compound, system, functional, remark, ⁷¹Ga quadrupolar coupling constant C_Q [MHz]
InGaZnO4 in a low-density amorphous state at 5.24 g/cm³, "Ga atom (bonded to 4 O at 1.78 to 1.93 Å), defect-free, quenched sample 8", LAK on r2SCAN geometries, such values missed their lab check; a learned potential made the glass, -31.5